First-principles data

crystal	symmetry	case	method	remark	result	observed
ordered GaAs<sub>0.75</sub>P<sub>0.25</sub>	P-43m, cubic	S replacing P, 1 out of 4	DFT (PBEsol)	-	cell length a 5.625 angstrom; avg. dopant–NN distance (4 neighbors) 2.471 angstrom; relative variation of the volume per atom 1.099 %	-
W<sub>2</sub>MoGe<sub>3</sub>Si<sub>3</sub>	Cm, monoclinic	-	PET-MAD-S 1.6 (machine-learned potential)	without LO-TO splitting	ω<sub>max</sub>(Γ) 394 cm-1	-
B1 strontium sulphide	-	-	PET-OMAD-S (machine-learned potential)	-	E<sub>form</sub> -2.21 eV atom⁻¹	formation enthalpy -472.4 kJ/mol (298 K)
TaSnSe<sub>4</sub>	P-3m1, trigonal	neutral Cu interstitial defect, supercell size: 24 atoms, reference: pure elements	PBE+D3(BJ)	-	E<sub>f</sub> 0.48 eV	-
Mg3Cu2As2Te	P4/mmm	Br substituting for Te, 1 in 4	PET-MAD-S 1.6 (machine-learned potential)	-	substitutional energy -0.40 eV	-
NaInF<sub>4</sub> (11-20) surface	R-3m, rhombohedral	5.8 Å thin film	DFT (PBE)	-	surface energy γ 0.22 J m⁻²	-
aluminium phosphide	Imm2, orthorhombic	neutral P monovacancy, (110) biaxial strain ε = -1%, 32-atom cell, Al-rich limit	PET-OMat-S (machine-learned potential)	-	E<sub>f</sub> 2.44 eV	-
ScGeSbTe<sub>4</sub>	R3m, rhombohedral	neutral Sc-on-Sb antisite, 28-atom supercell	rVV10	doubtful	near-Fermi-level density of states (DOS, window half-width ≈ 0.4 eV) 0.177 states/eV per atom	-